First-principles data

crystal, space group, case, method, remark, isotropic hyperfine coupling constant of ¹⁷⁷Hf [MHz], ¹⁷⁷Hf dipolar HFC A_dip (A∥ = A_iso + 2A_dip) [MHz]
HfO2, Pca21, "Si on Hf's site next to a vacancy of O, charge +1, spin 1/2, on the O site with 4 Hf at a mean 2.18 Å, about C1 symmetry, nucleus: Hf with 6 O at 2.05 to 2.24 Å, 3.37 Å from the atom with the most spin", HSE06, "hardly checked against measurements for such a metal; the electron may be partly the host's own; the orbital term is left out, and may be large; the isotropic part lacks core polarization", 21.9, 7.30